Simulation summary

orthorhombic Ta4Pd3Pt3 [#65]
functional: rev-vdW-DF2
remark: doubtful: it includes the strain energy of another functional's geometry
energy relative to the composition-weighted average of Ta2Pd3 and Ta2Pt3 in their I4/mmm forms: -9.212 meV atom⁻¹